HfMo$_2$O$_8$Ti (space group P2/m) | DFT-PBEsol | formation enthalpy: -2.57 eV/atom
CH3BrClF (space group Pnma) | rVV10 | formation enthalpy: -0.48 eV/atom
TaRh2 (space group Cmcm) | OFR2 (remark: doubtful: it includes the strain energy of another functional's geometry) | formation enthalpy: -0.53 eV/atom
BaFLiTe (space group P4/nmm) | DFT (r2SCAN) | formation enthalpy: -2.61 eV/atom
CdMg3S4 (space group Pmm2) | DFT (r2SCAN) | formation enthalpy: -1.44 eV/atom
silver gallium diselenide (space group Ibam) | DFT (LDA) (remark: doubtful: it includes the strain energy of another functional's geometry) | formation enthalpy: -0.29 eV/atom [experiment: AgGaSe2 (I-42d): formation enthalpy -239.4 kJ/mol (298 K, EMF)]
Al$_6$Co$_2$IrRh$_2$Ru (space group Pmm2) | DFT-PBEsol | formation enthalpy: -0.84 eV/atom
GeHf$_4$In (space group Cmmm) | hybrid DFT (HSE06) (remark: doubtful: it includes the strain energy of another functional's geometry) | formation enthalpy: -0.28 eV/atom